crystal  symmetry  theory  lowest ω_opt(Γ) (< 0 if imaginary) [cm^-1]
Al4Se3Po2  C2/m  PET-MAD-S 1.6 (machine-learned potential)  32.85